First-principles data

second transition state in the aqueous oxidation of the Al-P bond of AlCl2(H2O)-PH2 (a cluster model of AlP) by H2O2, 3 further explicit waters, etchant at 1 mol/L, multistep oxidation; at this point: Al-O forms; ωB97M-V/SMD//B3LYP-D4; Wiberg bond index (WBI) for the Al-P bond to the departing group 0.46; IAO net charge q(Al) of the central atom 1.09 e; charge of the departing P atom in the intrinsic atomic orbital basis 0.22 e; Wiberg index of the developing Al···O bond 0.08
the first intermediate in the aqueous cleavage of the Al-P bond of Al(OH)2(H2O)-PH2 (a cluster model of AlP) by HBr, 3 further explicit waters, etchant at 1 mol/L, its parts already together, a path on which the metal first binds the new group; at this point: with the bond whole and no new group other than water on the metal; ωB97M-V/SMD//B3LYP-D4; Wiberg bond index (WBI) for the Al-P bond to the departing group 0.30; IAO net charge q(Al) of the central atom 1.40 e; charge of the departing P atom in the intrinsic atomic orbital basis 0.17 e
second transition state in the aqueous oxidation of the Al-P bond of AlCl2(H2O)-PH2 (a cluster model of AlP) by Br2, 3 further explicit waters, etchant at 1 mol/L, multistep oxidation; at this point: Al-P breaks; ωB97M-V/SMD//B3LYP-D4; Wiberg bond index (WBI) for the Al-P bond to the departing group 0.09; IAO net charge q(Al) of the central atom 1.23 e; charge of the departing P atom in the intrinsic atomic orbital basis 0.28 e